First-principles data

We ran r2SCAN meta-GGA on Hf2 Os1 Re1 (Fm-3m) and found that its volume is 17.2 Å3/atom.